Calculated properties

N solute at the Σ9 (114)[1-10] STGB in fcc Cu (boundary loaded with 0.92 solute atoms per nm²) was studied in DFT (PBEsol) (remark: the same calculation in r2SCAN missed its lab check; a lower structure may exist), where its energy change on moving the solute from its most stable bulk Cu site to the most stable segregation site (negative if bound) equals -0.54 eV.
Within DFT (r2SCAN), an ordered alloy with beryllium at a site fraction x = 1/8 on the aluminum sublattice of Al1 N1 in P6₃mc (wurtzite, charge-neutral Al₇BeN₈ supercell, space group P3m1, uniaxial tension along [0001], other stress components relaxed) (remark: the cell distorts with no load, and only one orientation of that was followed) is found to have a d(Al–N) of the most stretched bond at tensile strain ε = 12.5% of 2.070 angstrom, a d(Al–N) of the most stretched bond at tensile strain ε = 15% of 2.142 angstrom, a d(Al–N) of the most stretched bond at tensile strain ε = 16.5% of 2.218 angstrom, a d(Al–N) of the most stretched bond at tensile strain ε = 17.5% of 2.260 angstrom, a d(Al–N) of the most stretched bond at tensile strain ε = 18.8% of 2.337 angstrom and a d(Al–N) of the most stretched bond at tensile strain ε = 20% of 2.464 angstrom.
Within r2SCAN molecular dynamics, one impact of a neutral 50 eV Ar atom on Si(100)-2×1 fully covered by F-Si-Si-F dimers (θ = 75°, impact parameters 0.63 Å to F at 1.5 Å above the top and 1.83 Å to F at 1.5 Å above the top, T = 0 K, depth z positive into the slab from the highest host atom, z < 0 above it) (remark: one trajectory, not a mean) is found to have a change in potential energy ΔU at t = 142.5 fs of 16.31 eV, a change in potential energy ΔU at t = 183.2 fs of 18.14 eV and a change in potential energy ΔU at t = 556.9 fs of 13.54 eV.
The reaction Bi (second layer) + Ge (top layer) → Bi (top layer) + Ge (second layer) (direct exchange between the top two layers; the two bonded atoms swap places directly, with no adatom or vacancy to help) on clean Ge(001)-2×1 (2.56 nm² cell) was studied in rev-vdW-DF2//r2SCAN+rVV10 (remark: not checked against measurements; its electronic state is in doubt; may be too high, as neighbouring dimers tilt alike at a saddle), where its energy barrier equals 0.58 eV and its reverse activation barrier E_a(rev) equals 1.42 eV.
the elementary step CH₃OH* → CH₃* + OH* on the Ru(0001) surface precovered by para-cymene (0.6 per nm²) (1.59 nm² cell, cymene: p-cymene) was studied in RPBE//rev-vdW-DF2 (remark: the clean surface's cell may differ in width), where its change in transition-state energy from the clean surface, with both energies relative to the gas equals 0.19 eV.
Within G0W0@ωB97X-D3(BJ)//ωB97X-D3(BJ), gaseous RhCp(NMe3) (name: (cyclopentadienyl)(trimethylamine)rhodium) (remark: not checked against measurements) is found to have an ionisation energy of occupied level 25, counted from the highest, degenerate levels grouped of 26.0 eV and an ionisation energy of occupied level 26, counted from the highest, degenerate levels grouped of 29.4 eV.
the SiHCl₂–H bond-breaking step SiH₂Cl₂* → SiHCl₂* + H* on Si-terminated Mo₃Si(110) with 3.7 N(CH₃)₂ nm⁻² preadsorbed (1.35 nm² surface supercell) was studied in r2SCAN+rVV10//rev-vdW-DF2 (remark: the same calculation in rev-vdW-DF2 missed its lab check on clean surfaces' barriers; the layer rearranges into a higher form than its reference, and a lower one may exist; the search may have missed a lower arrangement of the layer), where its reaction barrier measured from the adsorbed reactant equals 0.32 eV, its reverse activation barrier from the separately adsorbed products equals 0.09 eV, its E_TS relative to the gas-phase reactant equals -1.12 eV and its change in transition-state energy from the clean surface, with both energies relative to the gas equals 0.36 eV.
interstitial H near the interface of HfO2 on GaAs(110) (0.0 Å into the GaAs from interface 2, the lower (110) face of GaAs against HfO2, bonded to 1 H at charge +1, bonded to 1 Hf at charge -1) was studied in hybrid DFT (HSE06) (remark: one site in one model; one charge is only metastable; the defect moves or rebonds away from this site; this method missed its lab check), where its ε(+1/0) − E_VBM, GaAs equals 1.27 eV, its E_c − E(+1/0), GaAs equals -0.02 eV, its trap energy E_T − E_V for the +1/0 transition, with respect to the a-HfO₂ valence band equals 4.36 eV and its thermodynamic transition level (+1/0), energy below the conduction band minimum of amorphous HfO₂ equals 1.19 eV.
diamond (Fd-3m) with Al on 1.56% of the C sites (2.8×10²¹ cm⁻³) (periodic array of neutral dopants, at the undoped r2SCAN lattice, no spin-orbit coupling) was studied in HSE06 on r2SCAN geometries (remark: not checked against measurements; unreliable, as the coarse k-mesh may polarize the carriers falsely; its carriers are neither clearly free nor bound), where its minority-minus-majority spin splitting of the conduction band minimum (CBM) equals 0.015 eV.
A Ga atom (bonded to 5 O; 3.36 Å from the defect) at interstitial H (charge -1; as H on metal; nearest metals Ga at 1.5 Å, Ga at 2.2 Å, Ga at 2.6 Å, Ga at 3.2 Å and Ga at 3.3 Å) in amorphous In-Ga-O with In:Ga = 1:5 was studied in HSE06 on r2SCAN geometries (remark: such values missed their lab check; a learned potential made the glass; usually not the lowest form at this charge), where its ⁷¹Ga QCC (C_Q) equals 18.7 MHz.
The reaction Si-O + CH3OH → Si-OCH3 + H-O of one molecule with one Si-O bond in PSG with a 1:8 P:Si atomic ratio (modeled as Si₃₂P₄O₇₄) (at one typical 1.62 Å bond of the attacked SiO4 unit, leaving O shared by 2 Si with a bond angle of 131°, molecule adjacent prior to reaction) was studied in r2SCAN+rVV10 (remark: the glass is a bond-switching model), where its net atomic charge on the attacked Si (Bader) equals 3.26 e, its Bader charge on the leaving O atom equals -1.62 e, its QTAIM charge of the molecule's O atom equals -1.23 e and its net Bader charge on the transferring H equals 0.66 e.
An In atom (bonded to 6 O at 2.09 to 2.30 Å) in amorphous phase of In-Ga-Zn-O with 4:1:1 cation stoichiometry (melt-quench model no. 5, without defects) was studied in LAK on r2SCAN geometries (remark: such values missed their lab check, which had only other elements; a learned potential made the glass; the sign means little, as η is near 1), where its C_Q(¹¹⁵In) equals 161 MHz.